Co (cobalt metal) in #194, (0001) cleavage through a layer of substitutional Zn on Co sites, 4.78 Zn per nm² or 1 per 4 primitive cells of the plane, neutral cell, cut between atomic planes 1.98 Å apart by r²SCAN on rescaled PBEsol geometries (remark: not checked against measurements) => W_sep(with Zn) − W_sep(pure) per Zn atom for rigid cleavage -0.63 eV, ideal cleavage strength (rigid separation, estimated at the opening where the PBEsol stress peaks) 31.1 GPa, relative change in maximum cleavage stress compared with the pristine crystal, estimated at the PBEsol peak-stress separation -10.4 %
Al (aluminium) in #225, (111) cleavage through a layer of substitutional Zn on Al sites, 3.63 Zn per nm² or 1 per 4 primitive cells of the plane, neutral cell, cut between atomic planes 2.30 Å apart by r²SCAN (remark: not checked against measurements) => W_sep(with Zn) − W_sep(pure) per Zn atom for rigid cleavage -0.09 eV, critical cleavage stress σ_c for rigid separation 13.2 GPa, peak traction change Δσ_max/σ_max,0 relative to the pure crystal -2.8 %